Simulation summary

According to r2SCAN+rVV10, GeSb₂Te₄ (R3m) (+3% uniaxial strain along [11-20]) has a calculated minimum direct band gap of 0.264 eV.